Calculated properties

- clean (0001) face of α-phase Al₂O₃, band of the Al-O stretch of O bonded to Al and Hf (one mode per cell) at the reacting site after the step HfCl3* → HfCl2* + Cl* (earlier: HfCl4 dissociates at its bond to Cl), simulation cell of 1.4 nm²: rev-vdW-DF2 (remark: not checked against measurements; other bonds also changed, which the equation doesn't show; the product may have lower forms; less sure, as it couples to atoms that were held) infrared intensity (per cell, field normal to the surface) 62 km/mol